We ran PBEsol on randomly distributed B interstitials in cubic molybdenum (Mo) (Im-3m, No. 229) (3.0 per 100 lattice sites) and found that its mass density is 10.3 g/cm³ and its (V − V_perfect)/V_perfect at equal number of lattice sites (uncertainty ≥ 0.5 pp) is 1.9 %. When Cu substitutional at the Te site of freestanding single-layer 2H-MoTe2 is calculated with HSE06 (remark: not checked against measurements), the formation energy when neutral (from fcc Cu and solid Te) is 2.70 eV. When the band of the bend of OH bonded to two Al and Hf (mixed with the rock of CH3 bonded to O; the highest in wavenumber of 3 such; one mode per cell) at the reacting site after the step O-H* + Hf(MeCp)2Me(OMe) → O-Hf(MeCp)2(OMe)* + CH4 on hydroxylated α-Al2O3(0001) with a bridging OH density of 15.3 nm⁻² (1.4 nm² cell) is calculated with r²SCAN+rVV10 (remark: the product may have lower forms), the contribution of the assigned motion to the band is 40 %. When Mo single atom on divacancy-defective freestanding h-BN monolayer is calculated with HSE06+rVV10 on r²SCAN+rVV10 geometries (remark: the same calculation in r2SCAN+rVV10 missed its lab check), the binding energy at the most stable site, relative to the free atom (positive = bound) is 7.77 eV, the saddle-point energy for permeation relative to the free atom is -6.56 eV, the energy change from an adatom on the pristine sheet to the most stable site is -7.54 eV and the relative energy of the pass-through transition state (zero: adatom on pristine sheet) is -6.33 eV. When the reaction O-H* + NiCp2 → O-Ni(C5H5)* + CpH (first ligand exchange) on α-cristobalite SiO2(101) with 4.9 single Si-OH groups per nm² (1.63 nm² cell) is calculated with rev-vdW-DF2//r²SCAN+rVV10 (remark: r2SCAN+rVV10 missed its lab check on barriers), the overall reaction barrier, maximum energy rise from any state to a subsequent state, including product desorption is 1.15 eV. When the decomposition of adsorbed BHN(C(CH3)(NCH3))(CH3) to adsorbed N,N'-dimethylacetamidinate and adsorbed BH over Ir(111) (Me-amd: N,N'-dimethylacetamidinate) is calculated with RPBE//rev-vdW-DF2 (remark: not checked against measurements), the reaction energy for separately adsorbed reactants and products is -0.38 eV. When rock salt AlN with Be on 8.33% of the cation sites and O on 8.33% of the anion sites (stress-free, one quasi-random Al44Be4N44O4 cell) is calculated with PBEsol (remark: not checked against measurements), the lattice constant a is 4.029 Å. When a Si dangling bond bonded to two O atoms and one Si atom near the interface between SiO2 and Si(001) in model 2 (0.9 Å into the amorphous SiO2 from interface 1, total charge 0, reaction: Si-H + HCl → Si-Cl + H2) is calculated with HISS (remark: one path at one site in one model; not checked against measurements), the reactant-state energy measured from the neutral passivated site and a gas-phase HCl molecule at infinite separation is 0.05 eV, the energy of the transition state with respect to a lone neutral passivated site and a free HCl molecule is 1.75 eV, the product-state energy referenced to the isolated neutral passivated defect and gaseous HCl is 0.16 eV and the E(separated products) − E(separated reactants) is -0.56 eV. We ran PBE0-D3(BJ)//ωB97X-D3(BJ) on dissociative ionization of gas-phase IrFCl2 by electron impact to give IrCl2⁺ + F + 2e⁻ (remark: not checked against measurements) and found that its thermodynamic threshold (T = 0 K) is 12.98 eV. We ran ωB97M-V//ωB97X-D3(BJ) on the gas-phase reaction Hf(CH3)2Cp2 + B(OH)(OSiH3)2 → Hf(OB(OSiH3)2)(CH3)2Cp + CpH (second reactant: a molecular model of boron's hydroxyl; surface modeled: silica) (remark: not checked against measurements; part of the path wasn't followed, so the barrier may be higher) and found that its enthalpy of the singlet transition state relative to the separated reactants at 298 K is 80.4 kJ/mol. When a shorted capacitor of tetragonal (P4mm) BaTiO3 (001) between RuO2-ended SrRuO3(001) electrodes (25 cation planes thick, ending in BaO, cubic perovskite SrRuO3 strained to fit the film, abrupt single-domain model) is calculated with RPBE on r²SCAN+rVV10 geometries (remark: the same calculation in r2SCAN+rVV10 missed its lab check; sensitive to spin; a band edge is near the Fermi level in r2SCAN+rVV10, so carriers may spill into the film; includes any change in the interface's bonding), the ΔφBn on switching P from pointing toward the electrode to pointing away from it is 0.84 eV. We ran rev-vdW-DF2 on SiO adsorbed on Ni/Si-terminated NiSi(111) (remark: this method missed its lab check on binding energies) and found that its Gibbs adsorption energy within the harmonic approximation at 200 °C and 10 Pa is -1.83 eV, its Gibbs adsorption energy within the harmonic approximation at 300 °C and 10 Pa is -1.57 eV and its Gibbs adsorption energy within the harmonic approximation at 400 °C and 10 Pa is -1.31 eV. We ran transition-state theory with Eckart tunneling on ωB97M-V//ωB97X-D3(BJ) on the gas-phase reaction SiCl3(CH2CH2CH3) + cyclo[OSiH2OSiH2OSiH2] → SiCl2(CH2CH2CH3)(OSiH2OSiH2OSiH2Cl) (second reactant: a molecular model of a siloxane ring of three Si; surface modeled: silica) (remark: not checked against measurements; part of the path wasn't followed, so the barrier may be higher) and found that its log₁₀ reaction probability per collision (100 °C, high-pressure limit) is -22.2, its log₁₀ reaction probability per collision (200 °C, high-pressure limit) is -18.8, its log₁₀ reaction probability per collision (300 °C, high-pressure limit) is -16.6 and its log₁₀ reaction probability per collision (400 °C, high-pressure limit) is -15.0. When a Zn atom (with a share of the trapped electrons; neighbours O at 1.99, 2.00 and 2.06 Å; nearest metal Ga at 2.43 Å; 1.84 Å from the defect) at an O vacancy (charge 0; the missing O was bonded to 2 Ga and 1 Zn; nearest metals Ga at 1.4 Å, Zn at 1.8 Å, Ga at 2.1 Å, Ga at 3.3 Å and Zn at 3.3 Å) in amorphous Ga-Zn-O with Ga:Zn = 1:1 is calculated with r²SCAN ΔSCF (remark: not checked against measurements; a learned potential made the glass), the ΔBE(Zn 2p) relative to the Zn mean in the defect-free film is 0.00 eV. When the etch step (*Si)(*SiF)SiF2 + HF(g) → (*Si)SiF3 + *SiHF (HF breaking the Si-Si chain bond; once the site has reacted with 1 F2) on Si(110):F (1 F per top Si) (1.25 nm² cell) is calculated with transition-state theory on HSE06-D3(BJ)//r²SCAN+rVV10 with a ωB97M-V cluster correction (remark: r2SCAN+rVV10 missed its lab check on barriers), the log10 of the elementary-step rate per free surface site in s⁻¹ from the gas at p = 1 Torr and T = 25 °C is -21.3, the log10 of the elementary-step rate per free surface site in s⁻¹ from the gas at p = 1 Torr and T = 250 °C is -11.1, the log10 of the elementary-step rate per free surface site in s⁻¹ from the gas at p = 1 Torr and T = 600 °C is -5.6, the log10(k/s⁻¹) for barrier crossing from the adsorbed state at 25 °C is -15.8 and the log10(k/s⁻¹) for barrier crossing from the adsorbed state at 250 °C is -4.0. We ran PBE0-D3(BJ)/SMD//B3LYP-D4 with no outer waters on [Co(H2O)6]²⁺ + CH3S⁻ = [Co(CH3S)(H2O)5]⁺ + H2O (aqueous) (ligand, in any protonation state: methanethiolate) (remark: the same calculation in ωB97M-V/SMD missed its lab check; the method's mean absolute error on like measurements is 8.8 log units) and found that its decadic logarithm of the complexation constant at 25 °C is 14.9. We ran r²SCAN with HSE06 band edges on a substitutional antimony impurity at the cerium site in ceria (CeO2) (Fm-3m, No. 225) (remark: a further charge may be stable; this method missed its lab check) and found that its only stable charge state is 1 e. When an O atom (bonded to 1 In and 3 Ga; 3.35 Å from the defect) at interstitial H (charge +1; as a hydroxyl; nearest metals Ga at 2.4 Å, In at 2.4 Å, Zn at 2.5 Å, Ga at 2.6 Å and Ga at 2.9 Å) in amorphous indium gallium zinc oxide with an atomic ratio of In:Ga:Zn = 2:3:1 is calculated with HSE06 on r²SCAN geometries (remark: such values missed their lab check; a learned potential made the glass), the ¹⁷O QCC (C_Q) is 3.55 MHz. We ran HSE06-D3(BJ)//r²SCAN+rVV10 on the reaction Si-H* + SiH4 → Si-SiH3* + H2 on Si0.5Ge0.5(100)(2×1) at 1 ML H coverage (one H on each dimer atom) (1.22 nm² cell) (remark: r2SCAN+rVV10 missed its lab check on barriers; one random arrangement of the alloy; other bonds change too) and found that its reaction barrier from the adsorbed state is 2.25 eV and its ETS relative to the separated reactants is 1.94 eV. When the vapor-phase ligand metathesis of HfF4 with BH3 giving HfHF3 and BH2F is calculated with ωB97X-D3(BJ), the r(Hf–H) for the bond formed in the first product is 1.85 Å, the Hf–H Mayer bond order in the first product (new bond) is 0.97, the Hirshfeld atomic charge of hafnium in product 1 is 0.96 e, the newly formed B–F bond distance in product 2 is 1.32 Å, the second-product Mayer bond order for the newly created B–F bond is 1.21 and the Hirshfeld atomic charge of B in the second reaction product is 0.26 e. When Al substituting for Hf at the 180° domain wall on (110) in ferroelectric orthorhombic (Pca2_1) Hf0.5Zr0.5O2 (with the tetragonal pattern reversed and the polar layers in register, cations ordered in planes that alternate along c, charge -1, defect at (0.5, 0.5, 0) of the non-polar parent's cell, one defect per 74 Å² of wall, wall moving with oxygen crossing the cation plane) is calculated with LDA on r²SCAN+rVV10 geometries (remark: not checked against measurements; depends on the cell's width), the energy barrier for moving the defect-free domain wall over the same wall area is 0.257 eV. When Ni2CuSn (Fm-3m) (r2SCAN structure) is calculated with PBEsol + Boltzmann transport with a constant mean free path (remark: not checked against measurements; the lattice has imaginary phonons at 295 K in one or more functionals), the three-axis-averaged transverse orbital Δρ/ρ(0) at Bℓ = 100 T nm (ℓ the mean free path) is 0.59 %, the three-axis-averaged transverse orbital Δρ/ρ(0) at Bℓ = 1000 T nm (ℓ the mean free path) is 16 %, the longitudinal orbital MR (three-axis average, field × mean free path = 100 T nm) is 0.15 % and the longitudinal orbital MR (three-axis average, field × mean free path = 1000 T nm) is 4.9 %. When a Zn atom (bonded to 4 O and 1 H; to 4 O without the defect; 2.12 Å from the defect) at interstitial H (charge -1; as H on metal; nearest metals In at 1.9 Å, Zn at 2.1 Å, Ga at 2.1 Å, Zn at 2.3 Å and In at 3.1 Å) in InGaZnO4 in the amorphous phase is calculated with r2SCAN (remark: such values missed their lab check; a learned potential made the glass; usually not the lowest form at this charge), the ⁶⁷Zn C_Q is 19.6 MHz and the ηQ is 0.78. We ran RPBE//rev-vdW-DF2 on AlCpCl adsorbed on Al/Rh-terminated RhAl(110) (remark: the same calculation in rev-vdW-DF2 missed its lab check; some starts fell apart, so it may be short-lived) and found that its ΔEf [Al(s), CH4(g), HCl(g), H2(g) reference] is 4.29 eV. We ran r²SCAN+rVV10 on rock salt AlN with Ca on 8.33% of the cation sites and Ge on 8.33% of the cation sites (stress-free, one quasi-random Al40Ca4Ge4N48 cell) and found that its effective number of nearest neighbors of N is 5.7 and its mean bond length around N is 2.046 Å. We ran PBEsol on r²SCAN+rVV10 geometries on a freestanding (100)-oriented monoclinic Hf0.5Zr0.5O2 (P21/c) thin film with a thickness of 6 cation layers (Hf and Zr in alternate planes, at -1.5% biaxial strain, bare) (remark: not checked against measurements) and found that its surface formation energy (mean of both faces, relative to the equally strained crystal) is 1.75 J m⁻², its energy relative to the unstrained bulk monoclinic (P21/c) phase is 501.5 meV per cation, its E_rel of the parent bulk at equal strain (ref. unstrained bulk m-phase, P21/c) is 17.8 meV per cation and its vacuum-level difference ΔE_vac between the two sides (absolute value) is 0.00 eV. We ran DD-PBE0 on HSE06 geometries on Ti on Zr's site in monoclinic ZrO2 (P21/c) (charge +1, spin 1/2, about C1 symmetry, nucleus: O with 1 Ti at 1.86 Å and 2 Zr at 2.19 to 2.24 Å, 2.61 Å from the atom with the most spin) (remark: a lower, rearranged state exists) and found that its isotropic ¹⁷O HFCC is -13.0 MHz, its electron–nuclear dipolar coupling constant T for ¹⁷O (A∥ = A_iso + 2T) is -14.4 MHz, its oxygen-17 quadrupole coupling constant (QCC) is -1.92 MHz and its atomic spin population (Voronoi partitioning) is 0.087 electrons. We ran r²SCAN molecular dynamics on one impact of a neutral 42 eV Ar atom on graphite(0001) slab (incident along the normal, aimed at a point 0.1 Å from the highest C atom, on a line that passes 0.10 Å from C at the top and 1.36 Å from C at the top, slab at 0 K) (remark: not checked against measurements; one trajectory, not a mean) and found that its final kinetic energy of the scattered Ar atom is 9.05 eV, its scattered Ar energy normalized to its incident energy is 21.5 %, its off-normal exit angle of the reflected Ar projectile is 1 deg and its scattering angle of reflected Ar relative to the incident direction is 179 deg. We ran HSE06+rVV10 on r²SCAN+rVV10 geometries on Au/1H-MoSe2 free-standing monolayer with a four-Se vacancy cluster made of two adjacent empty columns (one Au atom) (remark: the same calculation in r2SCAN+rVV10 missed its lab check) and found that its binding energy at the most stable site, relative to the free atom (positive = bound) is 3.23 eV, its saddle-point energy for permeation relative to the free atom is -0.92 eV, its energy change from an adatom on the pristine sheet to the most stable site is -2.35 eV and its relative energy of the pass-through transition state (zero: adatom on pristine sheet) is -0.04 eV. We ran ωB97X-D3(BJ) on gaseous PbBr⁻ (triplet, anion of: lead monobromide) and found that its ZPVE is 0.010 eV and its vibrational constant ωe is 165 cm^-1. When the gas-phase DEA channel CF3CF2CHF2 + e⁻ → CHF2CF2⁻ + CF3 (parent molecule: 1,1,1,2,2,3,3-heptafluoropropane) is calculated with PBE0-D3(BJ)//ωB97X-D3(BJ) (remark: not checked against measurements), the thermodynamic threshold (T = 0 K) is 2.37 eV. When an isolated pair of neutral Cr and Zr atoms (lowest electronic state found, relative to the separate atoms) is calculated with scalar-relativistic MP2 (remark: not checked against measurements), the interatomic potential at 0.8 Å is 295.3 eV, the interatomic potential at 0.9 Å is 168.4 eV, the interatomic potential at 1 Å is 96.96 eV and the interatomic potential at 1.1 Å is 55.12 eV.